Computed values

r²SCAN+rVV10 gives Au2Cs3P2Rb [Pm] a nearest neighbours (Au–P) of 2.40 Å, a nearest neighbours (Rb–P) of 3.53 Å, a nearest neighbours (Cs–P) of 3.55 Å and a nearest neighbours (Cs–Rb) of 3.63 Å.